First-principles data

Compound; Symmetry; Method; Average volume per atom [Å^3/atom]
Li6MoN4; P42/nmc; HSE06; 10